amorphous InGaZnO_x (In/Ga/Zn molar ratio 4/1/1), O atom (bonded to 2 In and 1 Ga; 3.43 Å from the defect) at an O vacancy (charge +2; the missing O was bonded to 2 In and 1 Ga; nearest metals In at 2.1 Å, In at 2.2 Å, Ga at 2.2 Å, In at 3.2 Å and In at 3.9 Å) by LAK on r²SCAN geometries (remark: such values missed their lab check; a learned potential made the glass) → oxygen-17 quadrupolar coupling C_Q 4.14 MHz